crystal, symmetry, case, functional, remark, computed widest gap in the density of states around EF [eV]
La₂Y₂Lu₂O₉, "P3̄m1, No. 164", "Hf dopant on an Y site (Hf_Y), sublattice concentration 1/6", r2SCAN, doubtful: two programs disagree under PBEsol, 3.134